{"compound": "junction between ZnMgSe (Zn fraction 0.75) and AlPSb (Sb fraction 0.125), strained to AlAs0.5625P0.4375 (110)", "method": "HSE06+SOC", "remark": "this method failed a lab check: barrier for electrons", "conduction band offset ΔEc (positive if lower in Zn0.75Mg0.25Se) [eV]": -0.179}